DFT results

According to r²SCAN, an In atom (with a share of the trapped electrons; neighbours O at 2.15, 2.19, 2.33 and 2.42 Å; nearest metal Zn at 2.72 Å; 2.77 Å from the defect) at an O vacancy holding one H (charge -1; as H on metal; the missing O was bonded to 2 In and 2 Ga; nearest metals Ga at 2.1 Å, In at 2.4 Å, Ga at 2.4 Å, In at 2.8 Å and In at 3.2 Å) in InGaZnO$_4$ quenched into the amorphous state at 270 K ps⁻¹ (remark: not checked against measurements; a learned potential made the glass; it may ionize in a larger cell; metals trap two of the electrons, and in HSE06 such forms are almost never as stable as charge +1; includes a lasting rearrangement of the glass; without the cell's charged background, about 0.2 eV higher per unit of positive charge; with the core hole its sign may differ) has an In 1s XPS binding energy shift (initial-state approximation) referenced to the mean of all In sites in the defect-free film of 0.15 eV and an initial-state indium 1s core-electron binding energy minus that of the same atom without the defect of 0.38 eV.